| formula | case | method | remark | result |
|---|---|---|---|---|
| the reaction NH3* → NH2* + H* on Ru(0001) precovered with 1.3 PhEt per nm² | 1.59 nm² cell, PhEt: ethylbenzene | r2SCAN+rVV10//rev-vdW-DF2 | not checked against measurements | reaction energy for separately adsorbed reactants and products -0.21 eV |
| reaction CHCC* + O* → CCC* + OH* on the Mo(111) surface | - | rev-vdW-DF2 | not checked against measurements | reaction energy for separately adsorbed reactants and products 1.20 eV |
| otherwise clean Si(001)-(2×1) surface | reaction AlCl2* → AlCl* + Cl* (decomposition of an adsorbed fragment; the group's Cl moves to a surface Si atom that is two bonds from its site, and its Al atom bonds to a surface Si atom that is three or more bonds from its site) at the two atoms of one dimer (Si-AlCl2 and Si-Cl), surface cell area 2.36 nm² | HSE06-D3(BJ)//r2SCAN+rVV10 | not checked against measurements; the initial surface has a lower form; the surface rearranged as it relaxed | net energy change on reaction, ΔE -0.01 eV; reaction energy into the product at the optimal site identified -0.78 eV |
| amorphous SiO2 with 4.1 OH per nm² | reaction O-H* + O-SiH2(NHtBu)* → (O)2SiH2* + tBuNH2 (later ligand exchange; following O-H* + SiH2(NHtBu)2 → O-SiH2(NHtBu)* + tBuNH2; the grafted Si is bonded to one O of the surface), 1.45 nm² cell | rev-vdW-DF2//r2SCAN+rVV10 | not checked against measurements; one patch of a glass that a learned potential made | reaction energy including product desorption, at the best site found 0.29 eV |
| elementary step HCOOH* → COOH* + H* on CH2CHCH2-covered Rh(111) with 3.0 preadsorbed CH2CHCH2 per nm² | 1.01 nm² surface supercell | rev-vdW-DF2 | not checked against measurements | reaction energy for separately adsorbed reactants and products -0.79 eV |
| loss of one Br atom from adsorbed Al(CH3)2BrCl to the surface, forming Al(CH3)2Cl* and Br*, on Al-terminated Al3Ti(110) | - | r2SCAN+rVV10//rev-vdW-DF2 | this method puts whole depositions too far uphill; an adsorbate has partly split | reaction energy for separately adsorbed reactants and products 0.05 eV |
| W (110), bare | reaction Ru(tmm)(CO)3 → Ru(tmm)(CO)3* (between the inhibitors; Ru(tmm)(CO)3 = tricarbonyl(trimethylenemethane)ruthenium) at a full inhibitor layer of butanal (bound by butanal → C4H7O* + ½ H2; 4.0 per nm²), less one molecule per cell,, 1.48 nm² surface unit cell | optB88-vdW//r2SCAN+rVV10 | not checked against measurements; the inhibitors move aside, over an unknown barrier | ΔE_r for forming the adsorbed products from the non-interacting reactants -1.95 eV |
| a-Si3N4 with 4.3 NH2/nm² and 4.3 NH/nm² | reaction Mo(CO)6 → MoC6O6(NH2)* (in which the surface's Si-N bond parts, with what it took from the surface in brackets) at a full inhibitor layer of trichloro(propyl)silane (bound by Si(nPr)Cl3 + H* → SiC3H7Cl2* + HCl; 2.6 per nm²), 1.16 nm² surface unit cell | optB88-vdW//r2SCAN+rVV10 | not checked against measurements; its edge-sharing tetrahedra may be unusually reactive; one patch of a glass that a learned potential made; the slab has a lower form | ΔE_r for forming the adsorbed products from the non-interacting reactants 1.29 eV |
| PO_ads → O_ads + P_ads on Mo3Si(110), Si-terminated | - | rev-vdW-DF2 | not checked against measurements | reaction energy for separately adsorbed reactants and products -0.76 eV |
| Ir(c-CCHCHCHCH)(CO)2* → Ir(CO)2* + c-CCHCHCHCH* on Ir(111) | - | r2SCAN+rVV10//rev-vdW-DF2 | this method puts whole depositions too far uphill | reaction energy for separately adsorbed reactants and products 0.76 eV |